First-principles data

| crystal | symmetry | system | method | remark | specific surface energy [J m-2] |
|---|---|---|---|---|---|
| W3Mo2Ni | Amm2 | (010) surface, 6.4 Å film | HISS | doubtful: it includes the strain energy of another functional's geometry | 3.55 |
| (100)-oriented Co2YGe2 surface | I4/mmm | 5.8 Å thick film | DFT-HSE06 | doubtful: it includes the strain energy of another functional's geometry | 2.13 |
| (111)-oriented Rh3Nb surface | Pm-3m | 6.7 Å thick film | mBEEF | doubtful: it includes the strain energy of another functional's geometry | 2.44 |
| (111)-oriented Sn2Rh surface | Fm-3m | 10.9 Å thick film | DFT-HSE06 | doubtful: it includes the strain energy of another functional's geometry | 0.86 |
| (110)-oriented IrKCs2H6 surface | Fm-3m | 9.3 Å thick film | DFT-r2SCAN | - | 0.37 |
| Cu2GeSeTe2 | Imm2 | (100) surface, 8.5 Å film | rVV10 | doubtful: it includes the strain energy of another functional's geometry | 0.49 |
| IrSb2 | P21/c | (001) surface, 9.1 Å film | DFT-r2SCAN | - | 1.09 |
| (110)-oriented Al2CuAg3 surface | P4mm | 6.4 Å thick film | HSEsol | doubtful: it includes the strain energy of another functional's geometry | 1.16 |
| RbCl2F | P4/mmm | (110) surface, 14.0 Å film | PET-MAD-S 1.6 (machine-learned potential) | - | 0.12 |
| (10-10)-oriented LuNaO2 surface | R-3m | 3.8 Å thick film | r2SCAN+rVV10 | - | 1.61 |
| (100)-oriented Ti2HfC3 surface | I4/mmm | 9.4 Å thick film | HSEsol | doubtful: it includes the strain energy of another functional's geometry | 3.92 |
| (110)-oriented ZnCo4Hf5 surface | P4/mmm | 4.4 Å thick film | MACE-MPA-0 (machine-learned potential) | - | 1.53 |